Calculated properties

PET-MAD-S 1.6 (machine-learned potential) predicts that InAl2PSb2 in P3m1 (remark: without LO-TO splitting) has a top optical phonon of 356 cm⁻¹. r2SCAN meta-GGA predicts that Hg3NI3 in Pm (remark: without LO-TO splitting) has a top optical phonon of 522 cm⁻¹. MACE-MPA-0 (machine-learned potential) predicts that Mg2Hg3SeTe4 in R3m (remark: without LO-TO splitting) has a top optical phonon of 245 cm⁻¹. PET-MAD-S 1.6 (machine-learned potential) gives Fr2PdH6 in Fm-3m (remark: without LO-TO splitting) a top optical phonon of 2061 cm⁻¹. SevenNet-0 (machine-learned potential) predicts that Au2In in I4/mcm (remark: without LO-TO splitting) has a top optical phonon of 152 cm⁻¹. r2SCAN meta-GGA predicts that CaMg2Au2 in I4/mmm (remark: without LO-TO splitting) has a top optical phonon of 303 cm⁻¹. r2SCAN meta-GGA predicts that BaAuCd3 in I4mm (remark: without LO-TO splitting) has a top optical phonon of 126 cm⁻¹. vdW-DF2 predicts that BaSrSn in F-43m (remark: without LO-TO splitting) has a top optical phonon of 92 cm⁻¹. PET-OMat-S (machine-learned potential) gives TaNbN2 in Pmma (remark: without LO-TO splitting) a top optical phonon of 647 cm⁻¹. r2SCAN meta-GGA gives C15 NbCr2 in Fd-3m (remark: without LO-TO splitting) a top optical phonon of 408 cm⁻¹. GGA-PBEsol predicts that PbBi2HfO6 in R3 (remark: doubtful: two programs disagree under PBEsol; without LO-TO splitting) has a top optical phonon of 599 cm⁻¹. PET-OMat-S (machine-learned potential) gives PtCu2Al in F-43m (remark: without LO-TO splitting) a top optical phonon of 275 cm⁻¹.